DFT results

PET-OMAD-S (machine-learned potential) run on Mg2Cd3STe4 (space group Cm) finished: bulk modulus = 40 GPa
DFT-LDA run on CdSe (space group P42/mnm, tetragonal), (101)-oriented surface, 11.2 Å film (remark: doubtful: it includes the strain energy of another functional's geometry) finished: surface energy γ = 0.40 J/m²
HSE12s run on Ta4MoCr (space group P4/mmm, tetragonal), neutral Ta_Cr defect, 24-atom cell finished: electronic density of states near the Fermi level (within about 0.4 eV) = 0.868 states/eV per atom
r2SCAN+D3(BJ) run on HfZrTa2Se8 (space group C2/m), sheet, 2 layers finished: average nearest-neighbor distance = 2.608 Å, geometric thickness (center to center of the outermost atoms) = 9.510 Å, average interlayer spacing = 6.230 Å
DFT (PBEsol) run on Sn4SbP2 (space group R-3m, rhombohedral), (10-11)-oriented surface, 10.5 Å film finished: vacuum work function = 4.58 eV
hybrid DFT (HSE06) run on L12 VIr3, Pt_Ir defect, 1 in 24 finished: electronic density of states near the Fermi level (within about 0.4 eV) = 0.366 states/eV per atom
r2SCAN+D3(BJ) run on MgCd4O5 (space group I4/m), (001) surface, 4.6 Å film finished: theoretical E_gap = 0.91 eV
r2SCAN+D3(BJ) run on NbS2Br2 (space group C2/m, monoclinic), two-dimensional crystal, 3 layers finished: theoretical Eg^dir = 1.713 eV
MS-B86bl run on HfPtS4 (space group C2/m) (remark: doubtful: it includes the strain energy of another functional's geometry) finished: ΔHf = -0.87 eV/atom
WC run on KTaO3 (space group Pm-3m), Li substituting for Ta, 1 in 8 (remark: doubtful: it includes the strain energy of another functional's geometry) finished: energy of substitution = 12.55 eV
DFT (r2SCAN) run on Fe8Ir (space group I4/mmm, tetragonal) finished: net magnetic moment μ = 2.50 μB per atom
hybrid DFT (HSE06) run on La2NSeF (space group C2/m, monoclinic), (010)-oriented surface, 8.1 Å film finished: theoretical E_gap = 2.63 eV